First-principles data

Q: What does r2SCAN+D3(BJ) give for Ti<sub>3</sub>TeSe<sub>2</sub> (C2/m, #12)?
A: The mean distance from Te to its 5 nearest neighbours is 2.797 Å and the mean distance from Se to its 5 nearest neighbours is 2.611 Å.